Simulation summary

Calculations on the neutral H interstitial in BaIrSbO$_{6}$ (space group P312) (cell size N$_{atoms}$ = 27) with ωB97X (remark: doubtful) yield a calculated widest band gap in the vicinity of the Fermi level of 6.253 eV.

Calculations on Sb$_{2}$Se$_{2}$Te (space group R$\bar{3}$m) with HSE06+D3(BJ) yield a calculated widest band gap in the vicinity of the Fermi level of 0.529 eV and a calculated electronic gap between occupied and empty levels of 0.529 eV.

With DFT-HSE06, we obtain for Cl-site O (3-fold site) in α-Y$_{2}$NCl$_{3}$ (1/12 substitution) a calculated widest band gap in the vicinity of the Fermi level of 2.574 eV, a calculated electronic gap between occupied and empty levels of 1.777 eV, a net μ$_{spin}$ per cell of 1 Bohr magnetons and a maximum site-projected spin moment of 0.774 Bohr magnetons.

With GW (G0W0 from r2SCAN), we obtain for Al-site Sb in chalcopyrite CuAlSe$_{2}$ (space group I$\bar{4}$2d) (1/8 substitution) a calculated widest band gap in the vicinity of the Fermi level of 1.387 eV and a calculated electronic gap between occupied and empty levels of 1.387 eV. As measured, undoped CuAlSe2 (chalcopyrite, I-42d) has a band gap of 2.71 eV.

Calculations on As-site P in chalcopyrite CdGeAs$_{2}$ (1/16 substitution) with PBE0 yield a calculated widest band gap in the vicinity of the Fermi level of 1.094 eV and a calculated electronic gap between occupied and empty levels of 1.094 eV. Experiment gives undoped CdGeAs2 (I-42d) a band gap of 0.53 eV.

With DFT-r2SCAN, we obtain for Be$_{3}$Zn$_{3}$SeTe$_{5}$ (space group P3m1) a calculated widest band gap in the vicinity of the Fermi level of 1.464 eV and a calculated electronic gap between occupied and empty levels of 1.464 eV.

Calculations on a neutral Zn vacancy in CdZnIn$_{4}$O$_{8}$ (space group R3m) (cell size N$_{atoms}$ = 56) with DFT (LDA) yield a calculated widest band gap in the vicinity of the Fermi level of 0.512 eV and a calculated electronic gap between occupied and empty levels of 0.000 eV.

Calculations on Ga2AsSb (space group P1) with DFT-HSE06 yield a calculated widest band gap in the vicinity of the Fermi level of 0.741 eV and a calculated electronic gap between occupied and empty levels of 0.741 eV. As measured, GaAs0.5Sb0.5 (alloy, F-43m) has a band gap of 0.81 eV.

Calculations on Zn substituting for Zr in ZrO2 (space group P42/nmc) (1 in 8) with DFT-r2SCAN yield a calculated widest band gap in the vicinity of the Fermi level of 4.167 eV and a calculated electronic gap between occupied and empty levels of 0.000 eV. Experimentally, undoped ZrO2 (tetragonal, P42/nmc) has a band gap of 5.8 eV.

Calculations on Br-site O in Ca$_{4}$N$_{2}$BrI (space group R$\bar{3}$m) (1/4 substitution) with DFT-HSE06 (remark: doubtful) yield a calculated widest band gap in the vicinity of the Fermi level of 2.064 eV, a net μ$_{spin}$ per cell of 1 Bohr magnetons and a maximum site-projected spin moment of 0.535 Bohr magnetons.

With DFT-HSE06, we obtain for C-site Cl in AgBC$_{4}$N$_{4}$ (space group P$\bar{4}$3m) (6.25% Cl-doped) a calculated widest band gap in the vicinity of the Fermi level of 1.871 eV and a net μ$_{spin}$ per cell of 1 Bohr magnetons.

With RS-DDH, we obtain for O-site N in Cs$_{2}$MoOCl$_{5}$ (space group I4mm) (1/4 substitution) (remark: doubtful) a calculated widest band gap in the vicinity of the Fermi level of 3.221 eV.